| Crystal | Symmetry | System | Method | Remark | Result |
|---|---|---|---|---|---|
| As4S7 | P-1 | - | rVV10 | - | formation energy -0.09 eV per atom |
| GaIn$_2$B$_2$N$_5$ | Cm | - | MACE-MPA-0 (machine-learned potential) | - | volume 10.3 Å³ per atom |
| Sc$_3$IrIn$_2$Al$_3$ | P$\bar{6}$2m | - | r²SCAN | - | resistivity at 300 K 23.4 μΩ cm |
| AuZn | P$\bar{6}$m2 | - | r²SCAN | - | lowest optical phonon at the zone centre (negative if imaginary) 139.5 cm⁻¹ |
| La$_3$GeTe$_2$ | P$\bar{3}$m1 | - | r²SCAN | - | formation energy -1.62 eV per atom |
| Y$_2$GeS | R$\bar{3}$m | - | HSE | - | density of states within about 0.2 eV of the Fermi level 0.164 states/eV per atom; mean Fermi velocity 5.647 10⁵ m/s |
| Pd$_5$AgS | P4/mmm | - | PBEsol+DMFT | - | largest lasting moment of a d shell in the paramagnet 0.018 μB; largest instantaneous moment of a d shell 0.730 μB; mass enhancement of the quasiparticles 1.071 |
| Ti$_2$InAlC | P4/mmm | - | r²SCAN | - | density of states within about 0.2 eV of the Fermi level 0.690 states/eV per atom; Drude plasma energy (mean over directions) 3.833 eV; Drude plasma energy (in the basal plane) 3.884 eV; Drude plasma energy (along c) 3.727 eV; resistivity times mean free path, ρλ (mean over directions) 12.37 10⁻¹⁶ Ω m²; resistivity times mean free path, ρλ (in the basal plane) 12.30 10⁻¹⁶ Ω m² |
| ScPt2Pb | Fm-3m | on the lattice of ScCo2Pb | rMS-RPBEl | - | density of states within about 0.2 eV of the Fermi level 0.440 states/eV per atom; mean Fermi velocity 7.002 10⁵ m/s |
| Cs6OPo2 | P-3m1 | - | r²SCAN | - | formation energy -1.17 eV per atom |
| KRbCaZn$_2$Se$_4$ | Cm | - | r2SCAN+D4 | doubtful | hole mass (harmonic mean over directions) 0.806 m_e |
| IrCuAl$_4$ | R$\bar{3}$m | - | revTPSS | - | formation energy -0.35 eV per atom |